DFT results

When Li4MgCdCo2N4 [Pm] is calculated with DFT-r2SCAN (remark: not the ground state; doubtful: the cell and its end members may not have kept one structure), the energy of mixing ΔE_mix (reference states: Li2MgCoN2 and Li2CdCoN2, both in space group R3m) is -8.009 meV per atom.